First-principles data

Q: What does RPBE give for magnesium impurity at the CSL Σ3 (112)[1$\bar{1}$0] symmetric tilt boundary in face-centred cubic aluminum (A = 0.78 nm² per solute) (remark: only its sign in r2SCAN was checked against measurements)?
A: The solute-induced change in the work of separation per solute atom in the Rice-Wang model, solute staying where cleavage leaves it (negative = embrittling) is 0.01 eV.

Task: estimate the RPBE result for the Cl impurity in the bcc-Mo Σ3(110) twist GB (A = 0.84 nm² per solute) (remark: only its sign in r2SCAN was checked against measurements).
Answer: Rice-Wang strengthening energy per solute atom (positive = strengthening, negative = embrittling), solute in its most stable site on either fracture surface -5.39 eV

Q: What does DFT-PBEsol give for hcp Ru Σ7 (0001) twist grain boundary containing C (A = 1.33 nm² per solute) (remark: only its sign in r2SCAN was checked against measurements)?
A: The Rice-Wang strengthening energy per solute atom (positive = strengthening, negative = embrittling), solute in its most stable site on either fracture surface is -0.21 eV.

Task: estimate the DFT-PBEsol result for Mo segregated at the Σ5 (310)[001] symmetric tilt grain boundary in fcc Rh (A = 0.91 nm² per solute) (remark: only its sign in r2SCAN was checked against measurements).
Answer: Rice-Wang strengthening energy per solute atom (positive = strengthening, negative = embrittling), solute in its most stable site on either fracture surface -0.12 eV

Q: What does DFT-r2SCAN give for Al$_3$Sc (L12, Cu3Au structure type), Σ5 (210)[001] symmetric tilt GB, Ru on Sc site (A = 1.12 nm² per solute) (remark: not checked against measurements)?
A: The Rice-Wang strengthening energy per solute atom (positive = strengthening, negative = embrittling), solute in its most stable site on either fracture surface is -0.51 eV, the W$_{sep}$(segregated) − W$_{sep}$(clean), solute at the lowest-energy site on either fracture surface is -0.07 J/m² and the free surface segregation energy E$_{seg}$ (bulk Al$_3$Sc substitutional reference, solute in its lowest-energy site on either fracture surface, exothermic negative) is -1.24 eV.

Q: What does DFT-PBEsol give for Al at the coincidence interface of Mo(001) with TiN(001) (one solute atom per 0.79 nm², matched at 8:9 surface cells, rotated by 45°, TiN strained by -0.7% and -0.7%) (remark: the same calculation in r2SCAN missed its lab check; an idealized interface, with no sites tried inside the TiN)?
A: The effect of solute on work of separation, per solute atom, Rice-Wang (positive = cohesion-enhancing, negative = embrittling), Mo-side fracture surface carrying the solute is -0.16 eV.

Task: estimate the DFT-PBEsol result for Cl substituting for Cu at the coincidence interface of Al-terminated θ-CuAl2(001) with O-terminated α-quartz SiO2(0001) (1 solute per 1.08 nm², 3:5 surface unit cell match, twist angle 15°, SiO$_2$ strain 3.5% and -0.4%) (remark: the same calculation in r2SCAN missed its lab check; an idealized interface, with no sites tried inside the SiO2; the partner has distorted; a lower structure may exist; the conductor would break within itself first; the fracture surfaces are metastable; the bare oxygen-rich face may have a lower form).
Answer: ΔW$_{sep}$ per solute atom (Rice-Wang), solute on the CuAl$_2$ fracture surface, negative for embrittlement 0.01 eV

Q: What does RPBE give for S substituting for Sc at the metastable form of the coincidence interface of Al3Sc(111) with N-terminated wurtzite AlN(000-1) (1 solute per 1.16 nm², 4:13 surface unit cell match, twist angle 13.9°, AlN strain 3.2% and 3.2%) (remark: the same calculation in r2SCAN missed its lab check; an idealized interface, with no sites tried inside the AlN; the clean interface may be only metastable; the conductor would break within itself first; the fracture surfaces are metastable)?
A: The ΔW$_{sep}$ per solute atom (Rice-Wang), solute on the Al$_3$Sc fracture surface, negative for embrittlement is -0.85 eV.

Task: estimate the DFT-r2SCAN result for boron substituted for silicon at the coincidence interface between silicon-terminated CoSi$_2$(111) and nitrogen-terminated WC-structured TaN(0001) (1 solute per 0.86 nm², 7:12 surface unit cell match, twist angle 10.9°, TaN strain -2.2% and -2.2%) (remark: this method missed its lab check; an idealized interface, with no sites tried inside the TaN; a lower structure may exist; the clean interface may be only metastable; the conductor would break within itself first; the fracture surfaces are metastable).
Answer: ΔW$_{sep}$ per solute atom (Rice-Wang), solute on the TaN fracture surface, negative for embrittlement -1.14 eV and ΔW$_{sep}$ (solute on the TaN fracture surface) -0.21 J/m²

Q: What does DFT-r2SCAN give for phosphorus at the coincidence-lattice interface of copper (111) with the tantalum-terminated (0001) face of WC-type TaN (1 solute per 0.66 nm², 4:3 surface unit cell match, twist angle 30°, TaN strain -0.6% and -0.6%) (remark: this method missed its lab check; an idealized interface, with no sites tried inside the TaN; the host has moments that may be an artifact; the conductor would break within itself first)?
A: The ΔW$_{sep}$ per solute atom (Rice-Wang), solute on the TaN fracture surface, negative for embrittlement is -1.86 eV and the ΔW$_{sep}$ (solute on the TaN fracture surface) is -0.45 J/m².

Q: What does DFT-PBEsol give for interstitial B at the NiAl(110)/Si-terminated 3C-SiC(111) interface (1 solute per 1.16 nm², 10:14 surface unit cell match, twist angle 10.9°, SiC strain 1.4% and -0.6%) (remark: the same calculation in r2SCAN missed its lab check; an idealized interface, with no sites tried inside the SiC; a lower, rearranged form isn't counted; includes a transfer of charge that parted faces wouldn't have)?
A: The ΔW$_{sep}$ per solute atom (Rice-Wang), solute on the SiC fracture surface, negative for embrittlement is -0.79 eV.

Q: What does DFT-PBEsol give for Te segregated at the Σ9 (221)[1$\bar{1}$0] symmetric tilt grain boundary in fcc Cu (A = 0.77 nm² per solute) (remark: only its sign in r2SCAN was checked against measurements)?
A: The solute-induced change in the work of separation per solute atom in the Rice-Wang model, solute staying where cleavage leaves it (negative = embrittling) is -2.36 eV.

Q: What does rev-vdW-DF2 give for Cl substituting for Ni at the coincidence interface of NiAl(110) with two sheets of graphene (1 solute per 1.04 nm², 9:20 surface-cell coincidence, twist 30°, graphene strain 0.8% and -1.2%) (remark: the same calculation in r2SCAN missed its lab check; an idealized interface, with no sites tried inside the graphene)?
A: The ΔW$_{sep}$ per solute atom (Rice-Wang), solute on the NiAl fracture surface, negative for embrittlement is -0.54 eV.

Q: What does DFT-r2SCAN give for Si→Al substitution (Si in place of Al) at the Σ3 (112)[1$\bar{1}$0] symmetric tilt GB in CsCl-structure NiAl (A = 0.80 nm² per solute) (remark: not checked against measurements)?
A: The Rice-Wang strengthening energy per solute atom (positive = strengthening, negative = embrittling), solute in its most stable site on either fracture surface is -0.36 eV, the W$_{sep}$(segregated) − W$_{sep}$(clean), solute at the lowest-energy site on either fracture surface is -0.07 J/m² and the free surface segregation energy E$_{seg}$ (bulk NiAl substitutional reference, solute in its lowest-energy site on either fracture surface, exothermic negative) is -0.45 eV.

Task: estimate the RPBE result for interstitial nitrogen at the (011) twin boundary in C54 TiSi$_2$ (areal solute density 1/1.13 nm⁻², indices referred to a cell with a < b < c) (remark: not checked against measurements; the fracture surfaces are metastable).
Answer: Rice-Wang strengthening energy per solute atom (positive = strengthening, negative = embrittling), solute in its most stable site on either fracture surface -2.40 eV

Task: estimate the DFT-r2SCAN result for Cu at the coincidence interface of Ru(0001) with β-Si3N4(0001) (one solute atom per 1.58 nm², matched at 25:3 surface cells, rotated by 30°, Si3N4 strained by 2.6% and 2.6%) (remark: this method missed its lab check; an idealized interface, with no sites tried inside the Si3N4; may not be fully relaxed; includes a transfer of charge that parted faces wouldn't have).
Answer: ΔW$_{sep}$ per solute atom (Rice-Wang), solute on the Si$_3$N$_4$ fracture surface, negative for embrittlement 0.78 eV and ΔW$_{sep}$ (solute on the Si$_3$N$_4$ fracture surface) 0.08 J/m²